At the DFT-PBEsol level, orthorhombic Ca3SeSi3 (space group Cmmm) shows an atomic volume of 30.3 Å³ per atom.
At the DFT-PBEsol level, Mg3BeSTe3 (space group R3m) shows a C13 of 28.70 GPa, a C33 of 75.33 GPa, a C44 of 15.34 GPa, a Poisson's ratio from the Hill-averaged bulk and shear moduli of 0.335, a longitudinal sound velocity vl (polycrystalline) of 4.261 km/s and an isotropic aggregate VS of 2.124 km/s.
At the MACE-MPA-0 (machine-learned potential) level, rhombohedral Sr2CN2O (space group R-3m) shows a ΔEf of -1.53 eV per atom.
According to PET-OMAD-S (machine-learned potential), GaSb (space group P42/mnm) has an atomic volume of 30.2 Å³ per atom.
According to DFT-PBEsol, CsKSe (space group P4/nmm) has a bulk modulus of 16 GPa.
According to DFT-HSE06, monoclinic RbK3Zn2As2H2 (space group Pm) (-3.6% uniaxial strain parallel to [001]) has a calculated bandgap energy of 2.36 eV.
At the DFT-r2SCAN level, orthorhombic BeZnTe2 (space group Pmn21) shows a hole effective mass mh* harmonically averaged over directions of 0.315 mₑ and an energy difference ΔE with respect to the P-4m2 phase of -4.78 meV/atom.
At the DFT-PBEsol level, tetragonal SrNiZnAl2 (space group I4mm) shows a lowest Γ-point phonon frequency excluding acoustic modes (imaginary reported as negative) of 119.5 1/cm.
At the vdW-DF3-opt2 level, orthorhombic CdZn2S2Se (space group Imm2) shows a ΔEf of -0.75 eV per atom.
At the DFT-r2SCAN level, monoclinic ordered Ge0.875Si0.125 (space group Cm) shows an a-axis length of 13.23 angstrom, a length of lattice vector b of 3.993 angstrom, a lattice parameter c of 6.903 angstrom, a crystal density of 4.964 g/cm3, a ⟨dNN⟩ of 2.428 angstrom and a lattice angle β of the conventional cell of 100.1 °.
According to DFT-HSE06, SrW2O6 (space group C2/m) has a lowest Γ-point phonon frequency excluding acoustic modes (imaginary reported as negative) of 109.8 1/cm.
At the vdW-DF3-opt1 level, cubic Ba2AlNbO6 (space group Fm-3m) shows a Poisson's ratio from the Hill-averaged bulk and shear moduli of 0.245, a longitudinal sound velocity vl (polycrystalline) of 6.971 km/s, an isotropic aggregate VS of 4.049 km/s and an elastic-constant Debye temperature TD of 574.3 K.
At the DFT-r2SCAN level, zircon-type TiSiO4 shows an average κL at 300 K of 10.22 W/m-K, a κph(300 K) perpendicular to the c axis of 10.72 W/m-K, a c-axis κ_lat at 300 K of 9.204 W/m-K and a directionally averaged lattice thermal conductivity at 300 K without isotope scattering of 10.29 W/m-K.
At the PBEsol+D3(BJ) level, trigonal Sr2MgH6 (space group P-3m1) shows an atomic volume of 11.3 Å³ per atom.
According to DFT-r2SCAN, tetragonal CsAgTe (space group P4/nmm) has an electron effective mass of 0.33 mₑ.
According to DFT-r2SCAN, orthorhombic ordered Ga0.75Al0.25Sb (space group Pmm2) has a ΔEf of -0.24 eV per atom.